{"formula": "C", "sg": "Fd-3m, no. 227", "case": "Br in an interstitial position, minimum-energy geometry along the jump path", "xc": "DFT-r2SCAN", "remark": "depends on the cell's size; this method missed its lab check", "lowest principal value of the force dipole tensor at defect charge q = -1, Fermi level at the top of the valence band (positive when it dilates the crystal) [eV]": 57.3, "middle principal elastic dipole moment at charge -1, Fermi level at VBM (sign convention: positive expands the crystal) [eV]": 58.1, "most positive principal value of the elastic dipole tensor for charge state -1, Fermi level pinned at the VBM (positive for an expansive defect) [eV]": 103.0}
{"formula": "missing O atom at the (100) 180° domain wall of ferroelectric orthorhombic ZrO2 (space group Pca2₁)", "case": "with the tetragonal pattern reversed and the polar layers in register, charge +2, defect at (0.25, 0.75, 0.25) of the non-polar parent's cell, 3-fold O site, one defect per 51 Å² of wall, wall moving with oxygen crossing the cation plane", "xc": "HSE06 on r2SCAN+rVV10 geometries", "remark": "not checked against measurements", "energy barrier for moving the defect-free domain wall over the same wall area [eV]": 0.079}
{"formula": "Hf0.5Zr0.5O2:Ba (Pca2₁, 3.12% cation-site substitution, 1.56% of O sites vacant for charge balance)", "case": "Zr16Hf15BaO63 SQS (one configuration), (001) film, in-plane strain -2% biaxial, single domain, long axis labelled 1, polarization axis labelled 3 with its sense taken from the fluorite parent", "xc": "DFT (LDA)", "remark": "not checked against measurements; functionals disagree widely", "33 component of the piezoelectric stress tensor e [C/m2]": -1.21}
{"formula": "P substituting for Al at the Σ3 (112)[1-10] symmetric tilt grain boundary in CsCl-type RuAl", "case": "one solute atom per 0.87 nm²", "xc": "RPBE", "remark": "not checked against measurements", "Rice-Wang change in work of separation per solute atom, solute at its most stable site on either fracture surface (negative if embrittling) [eV]": -0.97}